Calculated properties

crystal, space group, theory, result
CsK2PdF5, P4/mbm, r²SCAN, electron m* (∥ c) 8.0 m_e
ScTaNi4Al2, P4/mmm, r²SCAN, calculated E_gap 0.0 eV